Computed values

HSE12 run on ZrCo4Au (#216), neutral Co_Au defect, 24-atom cell (remark: doubtful: the run may have ended in a false, metastable or unconverged electronic or spin state) finished: electronic density of states near the Fermi level (within about 0.4 eV) = 0.362 states/eV per atom, DOS spin polarization near E_F = -7.16 %, net magnetic moment of the simulation cell (spin only) = 27.68 μB, highest spin moment of any atom = 2.042 μB
r²SCAN run on Hg2Zn3Se3Te2 (#8) finished: lattice parameter a = 14.18 Å, unit-cell edge length b = 4.255 Å, lattice parameter c = 10.46 Å